DFT results

HfTaRe in Imma
functional: r²SCAN
ratio of the second-greatest to the greatest of the three principal plasma energies: 0.89
share of sunlight that a flat surface absorbs: 41 %
transmittance of daylight through a film 200 nm thick: 0.00 %
plasmonic quality −ε1/ε2 at 555 nm: 0.00
reflectance at 555 nm: 60 %
contrast of the reflectance between polarisations at 555 nm: 5 points